First-principles data

Si0.5Ge0.5(100)-(2×1), with one F on each dimer atom, etch step (*Si)GeF3 + HF(g) → *SiH + GeF4(g) (HF breaking the last Ge-Si back bond; once the site has reacted with 2 F2), at the Ge that starts bonded to F at 1.70, F at 1.76, F at 1.76, F at 2.27 and Si at 2.37 Å, whose 2.37 Å bond breaks, 1.22 nm² cell | HSE06-D3(BJ)//r2SCAN+rVV10 with a ωB97M-V cluster correction (remark: not checked against measurements; one random arrangement of the alloy) | energy of adsorption before reaction (negative = favourable) -0.29 eV
B1 MgO, aluminum at the magnesium position complexed with boron at the magnesium position (Al_Mg–B_Mg), lowest-energy structure taken separately for each charge | HSE06 (remark: the supercell may bias an open shell's anisotropy; not checked against measurements) | Fermi level above EV at which the stable charge state changes between +2 and +1, for a hydrostatic volume change of -1.5% 5.393 eV | Fermi level above EV at which the stable charge state changes between +2 and +1, for a hydrostatic volume change of +1.5% 5.457 eV | (+2/+1) transition level above the valence band maximum under -2% biaxial (001) in-plane strain, for the lowest-energy orientation 5.327 eV | (+2/+1) transition level above the valence band maximum under +2% biaxial (001) in-plane strain, for the lowest-energy orientation 5.457 eV | (+2/+1) charge transition level above the VBM at -1% strain under uniaxial stress along [110], most favorable defect orientation 5.361 eV | (+2/+1) charge transition level above the VBM at +1% strain under uniaxial stress along [110], most favorable defect orientation 5.376 eV
Ni2Si (Pnma), interstitial Li | r²SCAN | Li Bader charge 0.80 e | magnetic moment on the Li atom 0 μB | defect relaxation volume 13.5 Å3 | closest Li-Ni contact 1.93 Å | closest Li-Si contact 2.39 Å
InF3(01-12), ligand transfer F* + AlCl2(CH3) → Cl* + AlFCl(CH3), which hands Cl to a top In atom (originally bonded to 6 F), 1.17 nm² cell | rev-vdW-DF2//r2SCAN+rVV10 (remark: not checked against measurements; the path is probably at a poor site) | ΔEr from isolated reactants to desorbed products -0.61 eV | ΔE_rxn (separated reactants → adsorbed products, before desorption) -1.79 eV | desorption energy of the product molecule 1.19 eV